Computed values

bare Ru(0001) surface, Mo atom (bonded to 4 N, and to Ru of the surface) of intact adsorbed Mo(NtBu)2(NMe2)2, adsorbed at an areal density of 0.63/nm² by RPBE ΔSCF on r2SCAN+rVV10 geometries (remark: its lab check passed, but had no case like this; partly dissociated, with a bond stretched by over 18%; its calibration, in a metal, may not carry over; less sure for a transition metal in a compound) -> BE(Mo 3d5/2) relative to the Fermi edge with single-line experimental calibration 228.69 eV
bare Mo(110), surface Mo atom (bonded to 10 Mo, and to Hf of the adsorbate; 0.1 Å below the adsorbate-free surface's top heavy atom) beside intact adsorbed Hf(OtBu)4, coverage 0.65 per nm² by PBEsol ΔSCF on r2SCAN+rVV10 geometries (remark: its lab check passed, but had no case like this) -> BE(Mo 3d5/2) relative to the Fermi edge with single-line experimental calibration 227.42 eV, binding energy offset of the molybdenum 3d5/2 photoemission peak from the substrate's own peak -0.47 eV
OH-terminated bixbyite In2O3(111) with a bridging OH density of 3.4 nm⁻², Mo atom (in F5Mo; bonded to 5 F, and to O of the surface) of reacted MoF6 (split into F5MoO (with O from the slab, on In) and F (on In)), adsorbed at an areal density of 0.56/nm² by HSE06 ΔSCF on r2SCAN+rVV10 geometries (remark: its lab check passed, but had no case like this; its calibration, in a metal, may not carry over; other products may be lower; less sure, as electrons probably drifted into a level that the hole pulls down; functionals disagree widely; less sure for a transition metal in a compound) -> Mo 3d5/2 BE (vs. E_vac of the adsorbate-free surface, one-point calibration to experiment) 239.10 eV
Si0.5Ge0.5(100)-2×1 with 1 ML of Cl (one on every dimer atom), Mo atom (in Cl2MoO2; bonded to 2 O and 2 Cl, and to Cl of the surface) of reacted MoO2Cl2 (turned into Cl3MoO2 (with Cl from the slab, on Si)), adsorbed at an areal density of 0.82/nm² by PBEsol ΔSCF on r2SCAN+rVV10 geometries (remark: its lab check passed, but had no case like this; one random arrangement of the alloy; its calibration, in a metal, may not carry over; other products may be lower; less sure, as electrons probably drifted into a level that the hole pulls down; functionals disagree widely; less sure for a transition metal in a compound) -> Mo 3d5/2 BE (vs. E_vac of the adsorbate-free surface, one-point calibration to experiment) 236.55 eV
amorphous HfO2 bearing 6.7 OH groups per square nanometer, Mo atom (in a molecule with no bond to the surface; bonded to 6 C) of intact adsorbed Mo(CO)6, adsorbed at an areal density of 0.84/nm² by HSE06 ΔSCF on r2SCAN+rVV10 geometries (remark: its lab check passed, but had no case like this; one small patch, and a learned potential made the glass; its calibration, in a metal, may not carry over; less sure for a transition metal in a compound) -> Mo 3d5/2 BE (vs. E_vac of the adsorbate-free surface, one-point calibration to experiment) 234.02 eV